* triclinic (NH4)2Co(H2P2O7)2·2H2O [P-1]: r²SCAN+U+rVV10 effective mass of holes at 3° to the b-axis 22 m0
* monoclinic Rb3Ho2ErTe6 [C2/m]: r²SCAN+rVV10 mh* (∥ b) 0.37 m0, hole mass along the a-axis 0.37 m0, hole effective mass perpendicular to the ab plane 2.6 m0
* triclinic C13H7Cl2N2O2 [P-1]: r²SCAN+rVV10 mh* (∥ b) 9.3 m0
* triclinic C12H11NO3 [P-1]: r²SCAN+rVV10 effective mass of holes at 3° to the b-axis 3.5 m0, m* of holes at 7° from the normal to (001) 29 m0
* trigonal Rb3ZnNi2F9 [P-3m1]: r²SCAN+U ab-plane hole mass 20 m0, hole effective mass along the c axis 28 m0
* tetragonal La2HfN2Te2 [I4/mmm]: r2SCAN ab-plane hole mass 0.48 m0, hole effective mass along the c axis 0.54 m0
* monoclinic RbTlAgF6 [C2]: r2SCAN mh* (5° from a) 7.4 m0
* monoclinic C7H6MnN4O2 [P21/c]: r²SCAN+rVV10 mh at 6° to the (100) plane normal 1.4 m0, m* of holes at 6° from the c-axis 8.4 m0, mh* (∥ b) 25 m0
* YInTeSe [R3m]: r²SCAN+rVV10 ab-plane hole mass 0.35 m0, hole effective mass along the c axis 0.15 m0
* orthorhombic LiBr·H2O [Pmma]: r²SCAN+rVV10 hole mass along the a-axis 1.1 m0, hole effective mass along the c axis 1.4 m0, mh* (∥ b) 8.6 m0
* tetragonal Fe(BC4N4)2·2H2O [I-42d]: r²SCAN+rVV10 ab-plane hole mass 7.4 m0, hole effective mass along the c axis 24 m0
* Rb6ZnFeO5 [Cm]: r²SCAN+U hole mass along the a-axis 24 m0
* orthorhombic CaAcPH2 [Cmcm]: r2SCAN hole effective mass along the c axis 0.15 m0, hole mass along the a-axis 0.92 m0, mh* (∥ b) 1.0 m0
* triclinic C17H13FO2 [P-1]: r²SCAN+rVV10 hole mass along the a-axis 2.0 m0, m* of holes at 4° from the normal to (001) 22 m0
* tetragonal Rb3Mn2Br2Cl5 [I4/mmm]: r²SCAN+U+rVV10 ab-plane hole mass 5.9 m0, hole effective mass along the c axis 2.4 m0
* monoclinic Li2FeAlO4 [Pc]: r²SCAN+U m* of holes at 4° from the c-axis 3.7 m0, mh* (∥ b) 7.4 m0, mh at 4° to the (100) plane normal 23 m0
* orthorhombic CdCoSnO4 [Imma]: r²SCAN+U hole mass along the a-axis 1.6 m0, mh* (∥ b) 1.8 m0
* triclinic PuSe2IBr [P-1]: r²SCAN+rVV10 effective mass of holes at 4° to the b-axis 9.2 m0, mh at 14° to the (100) plane normal 32 m0
* triclinic Ca4Ti4O11 [P1]: r²SCAN+U mh at 12° to the (100) plane normal 5.2 m0, mh* (∥ b) 14 m0, m* of holes at 12° from the c-axis 20 m0
* TlHS4 [P-1]: r²SCAN+rVV10 effective mass of holes in a direction inclined at 20° to [1−11] 0.77 m0, hole mass 28° off the (010) normal 3.0 m0, effective mass of holes in a direction inclined at 12° to [11−1] 3.7 m0
* KAgCoCl5 [C2/c]: r²SCAN+U+rVV10 m* of holes at 2° from the c-axis 1.6 m0, mh* (∥ b) 17 m0, mh at 2° to the (100) plane normal 22 m0
* tetragonal LaAsOSe2 [P4/nmm]: r²SCAN+rVV10 ab-plane hole mass 0.063 m0, hole effective mass along the c axis 14 m0
* monoclinic InGa2UCl8 [P2/m]: r²SCAN+rVV10 mh* (4° from a) 3.0 m0, mh* (∥ b) 4.3 m0, m* of holes at 4° from the normal to (001) 16 m0
* tetragonal Rb2Cu2TiS4 [P42/mcm]: r2SCAN ab-plane hole mass 1.2 m0, hole effective mass along the c axis 3.9 m0